DFT results

Q: What does r2SCAN give for an O atom (bonded to 3 In and 1 Zn; 2.64 Å from the defect) at an O vacancy (charge 0; the missing O was bonded to 3 In and 1 Zn; nearest metals Zn at 1.6 Å, In at 2.0 Å, In at 2.3 Å, In at 2.5 Å and Zn at 3.0 Å) in non-crystalline InGaZnO₄ (remark: such values missed their lab check; a learned potential made the glass)?
A: The nuclear quadrupole coupling constant C_Q of ¹⁷O is 1.67 MHz and the quadrupole asymmetry parameter η is 0.60.